ωB97M-V/SMD//B3LYP-D4 run on aqueous cleavage of the Si-O bond of Si(SiH3)3-OH (a cluster model of silicon) by water (helped by H3PO4), 3 further explicit waters, etchant at 1 mol/L, direct path with no adduct (remark: this method missed its lab check) finished: electronic energy of the reactant complex relative to the separated reactants = -43.7 kJ/mol, electronic energy of the transition state relative to the separated reactants (Si-O forms, Si-O breaks and 2 H transfers) = 10.1 kJ/mol, electronic energy of the product complex relative to the separated reactants = -43.0 kJ/mol
ωB97M-V/SMD//B3LYP-D4 run on oxidative attack of aqueous HO2⁻ on the Si–Ge bond of the Si(GeH3)(OH)2–GeH3 cluster model of SiGe, 4 further explicit waters, etchant at 1 mol/L, multistep oxidation (remark: this method missed its lab check) finished: electronic energy of the reactant complex relative to the separated reactants = -76.9 kJ/mol, electronic energy of the first transition state relative to the separated reactants (Si-O forms) = -48.8 kJ/mol, electronic energy of the intermediate relative to the separated reactants (adduct) = -73.0 kJ/mol, electronic energy of the second transition state relative to the separated reactants (Ge-O forms, Si-Ge breaks, O-O breaks and H transfer) = -43.2 kJ/mol, electronic energy of the product complex relative to the separated reactants = -546.0 kJ/mol
ωB97M-V/SMD//B3LYP-D4 run on wet-chemical oxidation of the Si-Si bond in the SiGe model cluster SiF3-Si(SiH3)2GeH3 by aqueous HO2⁻, 3 further explicit waters, etchant at 1 mol/L, multistep oxidation (remark: this method missed its lab check) finished: electronic energy of the reactant complex relative to the separated reactants = -35.8 kJ/mol, electronic energy of the intermediate relative to the separated reactants (adduct) = -126.2 kJ/mol, electronic energy of the second transition state relative to the separated reactants (Si-O forms, Si-Si breaks, O-O breaks and H transfer) = -82.5 kJ/mol, electronic energy of the product complex relative to the separated reactants = -651.9 kJ/mol
ωB97M-V/SMD//B3LYP-D4 run on the aqueous cleavage of the Si-O bond of Si(OH)3-OC(O)CH3 (a cluster model of deposited SiO2) by HF2⁻, 3 further explicit waters, etchant at 1 mol/L, associative path (remark: this method missed its lab check) finished: electronic energy of the reactant complex relative to the separated reactants = -60.4 kJ/mol, electronic energy of the first transition state relative to the separated reactants (Si-F forms and H transfer) = -44.6 kJ/mol, electronic energy of the intermediate relative to the separated reactants (adduct) = -79.5 kJ/mol, electronic energy of the second transition state relative to the separated reactants (Si-O breaks and H transfer) = -69.0 kJ/mol, electronic energy of the product complex relative to the separated reactants = -79.1 kJ/mol
ωB97M-V/SMD//B3LYP-D4 run on hydrolytic cleavage of the aluminum–nitrogen bond of the AlN model compound Al(NH2)2(NH3)-NHAl(NH2)2(NH3) by H3O⁺ in aqueous acid, 3 further explicit waters, etchant at 1 mol/L, hydrolysis (remark: this method missed its lab check; includes the metal's uptake of water; the metal may hold too few waters; forms with a further bridge, which can be much lower, were left out) finished: electronic energy of the reactant complex relative to the separated reactants = -478.1 kJ/mol, electronic energy of the transition state relative to the separated reactants (Al-N breaks) = -417.3 kJ/mol, electronic energy of the product complex relative to the separated reactants = -471.1 kJ/mol
ωB97M-V/SMD//B3LYP-D4 run on aqueous reaction Si(NH2)(OH)2-NHSiH3 + HF + H3PO4 (Si–N cleavage, silicon nitride cluster model), 3 further explicit waters, etchant at 1 mol/L, its parts already together, associative path (remark: this method missed its lab check) finished: electronic energy of the reactant complex relative to the separated reactants = -80.8 kJ/mol, electronic energy of the first transition state relative to the separated reactants (Si-O forms) = -56.7 kJ/mol, electronic energy of the first intermediate relative to the separated reactants (adduct) = -105.0 kJ/mol, electronic energy of the second transition state relative to the separated reactants (H transfer) = -72.6 kJ/mol, electronic energy of the second intermediate relative to the separated reactants (adduct) = -115.4 kJ/mol, electronic energy of the third transition state relative to the separated reactants (Si-F forms and H transfer) = -76.0 kJ/mol
ωB97M-V/SMD//B3LYP-D4 run on the aqueous cleavage of the Si-O bond of Si(OH)3-OSi(NH2)3 (a cluster model of silicon oxynitride) by HF with H3O⁺, 3 further explicit waters, etchant at 1 mol/L, its parts already together, associative path (remark: this method missed its lab check) finished: electronic energy of the reactant complex relative to the separated reactants = -107.7 kJ/mol, electronic energy of the first transition state relative to the separated reactants (Si-F forms) = -86.2 kJ/mol, electronic energy of the intermediate relative to the separated reactants (adduct) = -119.2 kJ/mol, electronic energy of the second transition state relative to the separated reactants (Si-O breaks and H transfer) = -85.9 kJ/mol, electronic energy of the product complex relative to the separated reactants = -125.2 kJ/mol
ωB97M-V/SMD//B3LYP-D4 run on reaction of HF with GeH2(OH)–SeGeH3 (model compound for GeSe) that cleaves the Ge–Se linkage in aqueous solution, 3 further explicit waters, etchant at 1 mol/L, associative path (remark: this method missed its lab check) finished: electronic energy of the reactant complex relative to the separated reactants = -36.3 kJ/mol, electronic energy of the first transition state relative to the separated reactants (Ge-F forms and 2 H transfers) = 0.6 kJ/mol, electronic energy of the intermediate relative to the separated reactants (adduct) = -7.3 kJ/mol, electronic energy of the second transition state relative to the separated reactants (Ge-Se breaks) = 5.6 kJ/mol, electronic energy of the product complex relative to the separated reactants = -9.9 kJ/mol
ωB97M-V/SMD//B3LYP-D4 run on hydrolysis of the Si–N bond in the SiCN cluster model SiF3-N(CH3)2 by H2O in aqueous solution, 3 further explicit waters, in pure water, associative path (remark: this method missed its lab check) finished: electronic energy of the reactant complex relative to the separated reactants = -22.1 kJ/mol, electronic energy of the first transition state relative to the separated reactants (Si-O forms) = -9.8 kJ/mol, electronic energy of the first intermediate relative to the separated reactants (adduct) = -27.8 kJ/mol, electronic energy of the second intermediate relative to the separated reactants (adduct) = -32.5 kJ/mol, electronic energy of the third transition state relative to the separated reactants (2 H transfers) = -28.6 kJ/mol, electronic energy of the third intermediate relative to the separated reactants (adduct) = -117.4 kJ/mol
ωB97M-V/SMD//B3LYP-D4 run on aqueous oxidation of the Si-H bond of SiH-H on an edge of a ten-atom cage cut from silicon and capped with H, as on a (100) face (a cluster model of silicon) by ClO⁻, 3 further explicit waters, etchant at 1 mol/L, multistep oxidation (remark: this method missed its lab check) finished: electronic energy of the reactant complex relative to the separated reactants = -37.6 kJ/mol, electronic energy of the first transition state relative to the separated reactants (Si-O forms) = -24.0 kJ/mol, electronic energy of the intermediate relative to the separated reactants (adduct) = -20.8 kJ/mol, electronic energy of the second transition state relative to the separated reactants (H-O forms, Si-H breaks and O-Cl breaks) = 32.4 kJ/mol, electronic energy of the product complex relative to the separated reactants = -444.8 kJ/mol
ωB97M-V/SMD//B3LYP-D4 run on peroxyacetic acid/HF oxidation of the Ge-Ge bond in GeH2(OH)-GeH3, a cluster model of germanium, in water, 3 further explicit waters, etchant at 1 mol/L, its parts already together, multistep oxidation (remark: this method missed its lab check) finished: electronic energy of the reactant complex relative to the separated reactants = -40.8 kJ/mol, electronic energy of the first transition state relative to the separated reactants (Ge-O forms and 2 H transfers) = -4.3 kJ/mol, electronic energy of the intermediate relative to the separated reactants (adduct) = -28.3 kJ/mol, electronic energy of the product complex relative to the separated reactants = -427.3 kJ/mol
ωB97M-V/SMD//B3LYP-D4 run on hydrolysis of Si(OH)3–GeH3 (a cluster mimicking SiGe) at the Si–Ge bond promoted by NH3(aq), 3 further explicit waters, etchant at 1 mol/L, associative path (remark: this method missed its lab check) finished: electronic energy of the reactant complex relative to the separated reactants = -51.1 kJ/mol, electronic energy of the first transition state relative to the separated reactants (Si-O forms) = -12.5 kJ/mol, electronic energy of the first intermediate relative to the separated reactants (adduct) = -16.5 kJ/mol, electronic energy of the second transition state relative to the separated reactants (H transfer) = -14.2 kJ/mol, electronic energy of the second intermediate relative to the separated reactants (adduct) = -40.3 kJ/mol, electronic energy of the third transition state relative to the separated reactants (Si-Ge breaks) = -31.3 kJ/mol
ωB97M-V/SMD//B3LYP-D4 run on H3O⁺-assisted aqueous reaction of HF with the low-k SiOCH model cluster Si(CH3)F2-OSiH3 that breaks the Si–O bond, 3 further explicit waters, etchant at 1 mol/L, its parts already together, associative path (remark: this method missed its lab check) finished: electronic energy of the reactant complex relative to the separated reactants = -19.7 kJ/mol, electronic energy of the first transition state relative to the separated reactants (Si-F forms and H transfer) = -6.7 kJ/mol, electronic energy of the first intermediate relative to the separated reactants (adduct) = -18.8 kJ/mol, electronic energy of the second transition state relative to the separated reactants (2 H transfers) = -5.8 kJ/mol, electronic energy of the second intermediate relative to the separated reactants (adduct) = -18.5 kJ/mol, electronic energy of the third transition state relative to the separated reactants (Si-O breaks) = -16.4 kJ/mol
ωB97M-V/SMD//B3LYP-D4 run on reaction of HF with Sc(OH)F(H2O)–OSc(OH)2(H2O) (model compound for Sc2O3) that cleaves the Sc–O linkage in aqueous solution, 3 further explicit waters, etchant at 1 mol/L, a path on which the metal first binds the new group (remark: this method missed its lab check; includes the metal's uptake of water; the metal may hold too few waters; forms with a further bridge, which can be much lower, were left out) finished: electronic energy of the reactant complex relative to the separated reactants = -184.4 kJ/mol, electronic energy of the first transition state relative to the separated reactants (Sc-F forms) = -163.3 kJ/mol, electronic energy of the second transition state relative to the separated reactants (Sc-O breaks) = -164.6 kJ/mol
ωB97M-V/SMD//B3LYP-D4 run on hydrolysis of GeH(OH)2–SiH3 (a cluster mimicking SiGe) at the Ge–Si bond promoted by NH3(aq), 3 further explicit waters, etchant at 1 mol/L, associative path (remark: this method missed its lab check) finished: electronic energy of the reactant complex relative to the separated reactants = -47.2 kJ/mol, electronic energy of the first transition state relative to the separated reactants (Ge-O forms and H transfer) = -11.8 kJ/mol, electronic energy of the first intermediate relative to the separated reactants (adduct) = -21.7 kJ/mol, electronic energy of the second transition state relative to the separated reactants (Ge-Si breaks) = 53.0 kJ/mol, electronic energy of the second intermediate relative to the separated reactants (with the bond broken and a new group on the center) = 40.4 kJ/mol, electronic energy of the third transition state relative to the separated reactants (H transfer) = 59.4 kJ/mol
ωB97M-V/SMD//B3LYP-D4 run on reaction of H3PO4 with Al(NH2)2(NH3)–NHAl(NH2)2(NH3) (model compound for AlN) that cleaves the Al–N linkage in aqueous solution, 3 further explicit waters, etchant at 1 mol/L, a path on which the metal first binds the new group (remark: this method missed its lab check; includes the metal's uptake of water; the metal may hold too few waters; forms with a further bridge, which can be much lower, were left out) finished: electronic energy of the reactant complex relative to the separated reactants = -458.2 kJ/mol, electronic energy of the first transition state relative to the separated reactants (Al-O forms) = -444.8 kJ/mol, electronic energy of the intermediate relative to the separated reactants (with the bond whole and a new group other than water on the metal) = -507.7 kJ/mol, electronic energy of the second transition state relative to the separated reactants (Al-N breaks) = -443.0 kJ/mol, electronic energy of the product complex relative to the separated reactants = -543.3 kJ/mol
ωB97M-V/SMD//B3LYP-D4 run on water-induced Ge–Ge bond scission in the Ge(GeH3)(OH)2-GeH3 cluster model of germanium in aqueous solution, 1 further explicit water, in pure water, direct path with no adduct (remark: this method missed its lab check) finished: electronic energy of the reactant complex relative to the separated reactants = -34.5 kJ/mol, electronic energy of the transition state relative to the separated reactants (Ge-O forms, Ge-Ge breaks and H transfer) = 113.5 kJ/mol, electronic energy of the product complex relative to the separated reactants = -29.1 kJ/mol
ωB97M-V/SMD//B3LYP-D4 run on reaction of H3PO4 with Si(OH)F2–OSiH3 (model compound for SiO2) that cleaves the Si–O linkage in aqueous solution, 6 further explicit waters, etchant at 1 mol/L, associative path (remark: this method missed its lab check) finished: electronic energy of the reactant complex relative to the separated reactants = -46.7 kJ/mol, electronic energy of the first transition state relative to the separated reactants (Si-O forms) = -36.9 kJ/mol, electronic energy of the first intermediate relative to the separated reactants (adduct) = -55.5 kJ/mol, electronic energy of the second transition state relative to the separated reactants (H transfer) = -15.6 kJ/mol, electronic energy of the second intermediate relative to the separated reactants (adduct) = -15.9 kJ/mol, electronic energy of the third transition state relative to the separated reactants (Si-O breaks) = -21.1 kJ/mol
ωB97M-V/SMD//B3LYP-D4 run on reaction in which HF cleaves the B–O bond of the borosilicate glass model fragment B(OH)2-OSi(OH)3 in an aqueous medium, 4 further explicit waters, etchant at 1 mol/L, associative path (remark: this method missed its lab check) finished: electronic energy of the reactant complex relative to the separated reactants = -54.0 kJ/mol, electronic energy of the first transition state relative to the separated reactants (B-F forms) = -27.5 kJ/mol, electronic energy of the first intermediate relative to the separated reactants (adduct) = -58.7 kJ/mol, electronic energy of the second transition state relative to the separated reactants (H transfer) = -34.3 kJ/mol, electronic energy of the second intermediate relative to the separated reactants (adduct) = -40.3 kJ/mol, electronic energy of the third transition state relative to the separated reactants (B-O breaks) = -38.3 kJ/mol
ωB97M-V/SMD//B3LYP-D4 run on Si–O bond cleavage in Si(OH)3-OTi(OH)3 (titanium silicate cluster model) by HF2⁻ in aqueous solution, 3 further explicit waters, etchant at 1 mol/L, associative path (remark: this method missed its lab check; includes the metal's uptake of water; the metal may hold too few waters; forms with a further bridge, which can be much lower, were left out) finished: electronic energy of the reactant complex relative to the separated reactants = -100.9 kJ/mol, electronic energy of the first transition state relative to the separated reactants (Si-F forms) = -70.3 kJ/mol, electronic energy of the intermediate relative to the separated reactants (adduct) = -100.8 kJ/mol, electronic energy of the second transition state relative to the separated reactants (Si-O breaks) = -65.6 kJ/mol, electronic energy of the product complex relative to the separated reactants = -84.5 kJ/mol
ωB97M-V/SMD//B3LYP-D4 run on aqueous oxidation of the Ge-Si bond of Ge(OH)2-Si on an edge of a ten-atom cage cut from silicon and capped with H, as on a (100) face, with Si elsewhere (a cluster model of SiGe) by H2O2, 3 further explicit waters, etchant at 1 mol/L, multistep oxidation (remark: this method missed its lab check) finished: electronic energy of the reactant complex relative to the separated reactants = -51.9 kJ/mol, electronic energy of the first transition state relative to the separated reactants (Si-O forms and 2 H transfers) = 20.3 kJ/mol, electronic energy of the first intermediate relative to the separated reactants (with the bond whole) = -6.8 kJ/mol, electronic energy of the second transition state relative to the separated reactants (Ge-Si breaks and H transfer) = -0.9 kJ/mol, electronic energy of the second intermediate relative to the separated reactants (with the bond broken and nothing in its place) = -12.5 kJ/mol, electronic energy of the third transition state relative to the separated reactants (Ge-O forms, O-O breaks and 2 H transfers) = 29.0 kJ/mol
ωB97M-V/SMD//B3LYP-D4 run on F⁻-induced rupture of the Si–Si bond in the model silicon cluster SiH2(OH)-SiH3 in water with NH4⁺ present, 3 further explicit waters, etchant at 1 mol/L, its parts already together, associative path (remark: this method missed its lab check) finished: electronic energy of the reactant complex relative to the separated reactants = -41.2 kJ/mol, electronic energy of the first transition state relative to the separated reactants (Si-F forms) = -19.9 kJ/mol, electronic energy of the first intermediate relative to the separated reactants (adduct) = -33.8 kJ/mol, electronic energy of the second transition state relative to the separated reactants (Si-Si breaks) = -1.3 kJ/mol, electronic energy of the second intermediate relative to the separated reactants (with the bond broken and a new group on the center) = -7.6 kJ/mol, electronic energy of the third transition state relative to the separated reactants (H transfer) = -2.6 kJ/mol
ωB97M-V/SMD//B3LYP-D4 run on the aqueous cleavage of the Si-Si bond of SiF3-SiH2PH2 (a cluster model of phosphorus-doped silicon) by HF, 3 further explicit waters, etchant at 1 mol/L, associative path (remark: this method missed its lab check) finished: electronic energy of the reactant complex relative to the separated reactants = -25.6 kJ/mol, electronic energy of the first transition state relative to the separated reactants (Si-F forms, Si-O forms and H transfer) = -9.2 kJ/mol, electronic energy of the intermediate relative to the separated reactants (adduct) = -29.3 kJ/mol, electronic energy of the second transition state relative to the separated reactants (Si-Si breaks and H transfer) = 41.4 kJ/mol, electronic energy of the product complex relative to the separated reactants = -154.7 kJ/mol
ωB97M-V/SMD//B3LYP-D4 run on Al–As oxidation by H2O2(aq) in AlAs modeled as the Al(OH)2(H2O)-AsH2 cluster, 3 further explicit waters, etchant at 1 mol/L, multistep oxidation (remark: this method missed its lab check; includes the metal's uptake of water; the metal may hold too few waters) finished: electronic energy of the reactant complex relative to the separated reactants = -73.9 kJ/mol, electronic energy of the first transition state relative to the separated reactants (Al-O forms) = -51.9 kJ/mol, electronic energy of the first intermediate relative to the separated reactants (with the bond whole and a new group other than water on the metal) = -61.7 kJ/mol, electronic energy of the second transition state relative to the separated reactants (2 H transfers) = -34.2 kJ/mol, electronic energy of the second intermediate relative to the separated reactants (with the bond whole and a new group other than water on the metal) = -59.3 kJ/mol, electronic energy of the third transition state relative to the separated reactants (As-O forms, Al-As breaks, O-O breaks and H transfer) = -14.8 kJ/mol